Mn7Fe (Fm-3m), neutral Fe vacancy, 32-atom cell, Mn-rich
functional: DFT-LDA
remark: doubtful
E_f: 2.65 eV

Hf₆RuGa₂ (P6̄2m, #189), neutral antisite Hf on the Ga sublattice, 27-atom supercell, elemental reference states
functional: GGA-PBEsol
E_f: 1.53 eV